hybrid DFT (HSE06) run on La6AuAg2 (No. 164), (10-11) face, 8.5 Å thin film finished: N(E) within ~0.2 eV of E_F = 0.880 states/eV per atom
optPBE-vdW run on TiCu2Al (No. 194), (10-10) face, 7.1 Å thin film finished: N(E) within ~0.2 eV of E_F = 0.855 states/eV per atom
DFT-PBEsol run on TiNbMo4 (Cmmm) finished: N(E) within ~0.2 eV of E_F = 0.577 states/eV per atom, shear modulus (VRH average) = 103.0 GPa, VRH Young's modulus = 268.8 GPa, ν (Hill average) = 0.305, longitudinal wave velocity of the polycrystalline aggregate = 6.289 km s⁻¹, v_t (polycrystal) = 3.330 km s⁻¹
v2-sregTM run on RuPtP, (110) surface slab, film thickness ~8 Å finished: N(E) within ~0.2 eV of E_F = 0.510 states/eV per atom